First-principles data

According to GGA-PBEsol, the neutral C self-interstitial ($\mathrm{C_{i}}$) in YScCTe [P6$_3$mc, hexagonal] (32-atom cell) has a density of states within about 0.4 eV of the Fermi energy of 0.300 states/eV per atom.